Within r²SCAN, Ta4CoSi (tantalum cobalt silicide) in Cmmm, No. 65 is found to have a r2SCAN resistivity of a square wire of width 8 nm at 300 K of 134.6 μΩ·cm.

Within r²SCAN, Sn4Sb3 (tin antimonide) in R-3m, No. 166 is found to have a r2SCAN resistivity of a square wire of width 8 nm at 300 K of 31.5 μΩ·cm.

ScNiC2 (scandium nickel carbide) in P4/nmm, No. 129 was studied in r²SCAN, where its r2SCAN resistivity of a square wire of width 8 nm at 300 K equals 46.6 μΩ·cm.

the Sr-Ca-Mg-Pd compound SrCaMgPd2 in Pnma, No. 62 was studied in r²SCAN, where its r2SCAN resistivity of a square wire of width 8 nm at 300 K equals 36.9 μΩ·cm.